First-principles data

In3GaP2Sb2 in C2
functional: DFT-r2SCAN
remark: without LO-TO splitting
highest Γ-point phonon frequency: 331 cm^-1

monoclinic CdSnGeO5 in C2/c, monoclinic
functional: DFT-PBEsol
calculated minimum direct energy gap: 1.655 eV